{"formula": "NiAuSn8", "sg": "C222", "case": "-2% biaxial strain in the (001) plane", "xc": "LAK", "theoretical band gap [eV]": 0.00}
{"formula": "Fe4MgTi3", "sg": "R-3m", "xc": "PBEsol+SOC", "theoretical band gap [eV]": 0.00}
{"formula": "vacancy-ordered double perovskite Br6Rb2Se", "sg": "Fm-3m", "case": "-1.2% uniaxial strain parallel to [111]", "xc": "DFT-LDA", "remark": "doubtful", "hole mass (harmonic mean over directions) [m_e]": 1.126}
{"formula": "AlCo2Si2", "sg": "P-3m1", "case": "-3% (0001) biaxial strain", "xc": "PBEsol+DMFT", "largest lasting moment of a d shell in the paramagnet [μB]": 0.037, "largest instantaneous moment of a d shell [μB]": 1.269, "mass enhancement of the quasiparticles": 1.162}
{"formula": "MoRu3", "sg": "Pmm2", "case": "+1% uniaxial strain parallel to [010]", "xc": "r2SCAN meta-GGA", "longest distance from Ru to its first shell of neighbours [Å]": 2.761, "mean transverse strain [%]": -0.240}
{"formula": "CoCu3Nb4Ta4Ti4", "sg": "P-43m", "xc": "HSE06 hybrid DFT", "remark": "doubtful: the cells may be in different spin or electronic states, so their differences needn't come from the stated change", "formation energy [eV/atom]": 0.16}
{"formula": "Al2CuIr2Ni", "sg": "P4mm", "case": "-3.6% [110] uniaxial strain, lateral dimensions fixed", "xc": "r2SCAN meta-GGA", "mean distance to the nearest neighbour [Å]": 2.458, "shortest distance from Ni to its first shell of neighbours [Å]": 2.389, "longest distance from Ni to its first shell of neighbours [Å]": 2.917}
{"formula": "Kr", "sg": "Fm-3m", "xc": "rSCAN", "theoretical band gap [eV]": 8.02, "experimental value": "Kr (solid): band gap = 11.6 eV (ionization to conduction band bottom)"}
{"formula": "IrSn2U", "sg": "Immm", "xc": "PET-OMat-S (machine-learned potential)", "lowest optical phonon at the zone centre (negative if imaginary) [cm⁻¹]": -29.86}
{"formula": "SnSeO5", "sg": "C2/c", "case": "at 1.5 GPa", "xc": "DFT (PBEsol)", "median energy of the optical transitions [eV]": 8.049}
{"formula": "C12H20CoN2O12", "sg": "C2/m", "case": "at 1 GPa", "xc": "HSE06 hybrid DFT", "largest spin moment on one atom [μB]": 2.764}
{"formula": "C4Cu2KNa", "sg": "P4/mmm", "xc": "SevenNet-0 (machine-learned potential)", "elastic constant C44 [GPa]": 1.03, "Poisson's ratio (Hill average)": 0.294}